Computed values

Within r²SCAN, SrGa (space group Pnma) is found to have a Sr 4d PDOS at E_F (states/eV/Sr atom) of 0.60, a Ga 4s PDOS at E_F (states/eV/Ga atom) of 0.018 and a Ga 4p PDOS at E_F (states/eV/Ga atom) of 0.76. Within r²SCAN, NdAgSn (space group P63mc) is found to have a Nd 5d PDOS at E_F (states/eV/Nd atom) of 0.26, an Ag 4d PDOS at E_F (states/eV/Ag atom) of 0.023, a Sn 5s PDOS at E_F (states/eV/Sn atom) of 0.002 and a Sn 5p PDOS at E_F (states/eV/Sn atom) of 0.072.